We ran r²SCAN on In₉Sb₈N (P1, #1) and found that its total magnetic moment per atom is 0.00 μ_B/atom.

We ran the study of a defect (r²SCAN, against HSE06's band edges) on an interstitial H atom (Hᵢ) in bismuth molybdenum oxide (Bi₁₄MoO₂₄) (P1, #1) and found that its defect formation energy for a midgap Fermi level, minimized over the allowed atomic chemical potentials is 0.08 eV.

Experimentally, MnB (Pnma) has a saturation moment per atom of 0.96 μB (0 K). When FeB-type manganese monoboride (Pnma, #62) is calculated with r²SCAN, the total magnetic moment per atom is 1.04 μ_B/atom.

When a (111̄) slab of CaYO₂(O₂) (Cm, #8) is calculated with r²SCAN (remark: may be polar), the E_surf is 0.73 J m-2.

We ran r²SCAN on NdB3O6 (C2/c) and found that its mass density is 4.46 g/cm^3 and its formation energy with respect to competing phases is -14 meV per atom.

We ran r²SCAN+U on calcium hafnium vanadium oxide (Ca₁₆HfV₁₅O₄₈) (P1̄, #2) and found that its shear modulus is 104 GPa and its Young's modulus of elasticity is 263 GPa.

We ran optB86b-vdW on Pt3GeBi5 (P31m) and found that its calculated energy band gap is 0.00 eV.

We ran r²SCAN on a (100) slab of yttrium nickel silicide (YNi₃Si₂) (C2/m, #12) and found that its E_surf is 1.79 J m-2.

When MgGa2GeN4 (I-42m) is calculated with r²SCAN, the mass density is 5.25 g/cm^3, the formation energy with respect to competing phases is 23 meV per atom and the E_coh is 4.45 eV per atom.

When gadolinium bismuth chromium oxide (GdBiCr₂O₈) (Imm2, #44) is calculated with r²SCAN+U, the mass density is 5.94 g/cm^3 and the formation energy with respect to competing phases is 44 meV per atom.

When lanthanum bismuth oxide (La₄Bi₂O₉) (P1, #1) is calculated with HSE06, the total magnetic moment per atom is 0.00 μ_B/atom.

We ran r²SCAN on CoGaAl intermetallic (Pnma, #62) and found that its spin polarization of the current (negative for minority spin) is 0.00 %, its smallest principal value of the plasma frequency tensor is 2.85 eV, its ωp (maximum over directions) is 4.69 eV, its ρ × λ is 16.0 10⁻¹⁶ Ω m², its best-axis ρλ product is 9.3 10⁻¹⁶ Ω m² and its resistivity × electron MFP, worst axis is 28.8 10⁻¹⁶ Ω m².